Simulation summary

| Formula | Space group | Case | Functional | Remark | Result |
|---|---|---|---|---|---|
| Sr5N2Se2 | #12 | at 8 gigapascals | DFT-PBEsol | - | directionally averaged hole effective mass (harmonic mean) 0.766 m_e |
| Cd3ZnTe4 | #215 | - | MS-PBEl | - | directionally averaged hole effective mass (harmonic mean) 0.181 m_e |
| K2TiBr6 | I4/m | - | DFT-HSE06 | doubtful | directionally averaged hole effective mass (harmonic mean) 1.587 m_e |
| CdNiC2O6 | #148 | - | DFT-HSE06 | - | directionally averaged hole effective mass (harmonic mean) 1.634 m_e; largest on-site spin moment 1.755 μB |
| K2O8IBr | #119 | - | M11-L | - | directionally averaged hole effective mass (harmonic mean) 3.901 m_e |
| InAl3Te4 | #186 | - | TASK | - | directionally averaged hole effective mass (harmonic mean) 0.427 m_e; median photon energy of the optical transitions 5.466 eV |
| LiAlO2 | P63/mmc | - | WC | - | directionally averaged hole effective mass (harmonic mean) 1.170 m_e |
| CO2 | #205 | at 0.5 gigapascals | v2-sregTM | doubtful | directionally averaged hole effective mass (harmonic mean) 4.812 m_e |
| SrZrSe3 | #62 | +0.5% strain applied along the [001] axis | DFT-r2SCAN | - | directionally averaged hole effective mass (harmonic mean) 0.404 m_e; strain-induced change in total energy 0.109 meV/atom; tension-positive uniaxial stress 0.295 GPa |
| C4H6N6O3 | #15 | - | r²SCAN+rVV10 | doubtful | directionally averaged hole effective mass (harmonic mean) 5.549 m_e |
| C4H10N4Se2 | P-1 | at 4 GPa | r²SCAN+D3(BJ) | doubtful: the cell isn't fully relaxed | directionally averaged hole effective mass (harmonic mean) 1.458 m_e |
| GaBr2 | C2/m | at 6 GPa | rev-vdW-DF2 | doubtful | directionally averaged hole effective mass (harmonic mean) 0.573 m_e |
| CdHg3ZnTe5 | #160 | - | SOGGA11 | - | directionally averaged hole effective mass (harmonic mean) 0.146 m_e |
| LiYNiSn | F-43m | - | MS0 | - | directionally averaged hole effective mass (harmonic mean) 0.286 m_e |
| Tl2ZnF4 | I4/mmm | - | DFT (LDA) | - | directionally averaged hole effective mass (harmonic mean) 1.726 m_e |
| In4GaB2P7 | #44 | - | DFT-r2SCAN | - | directionally averaged hole effective mass (harmonic mean) 0.363 m_e |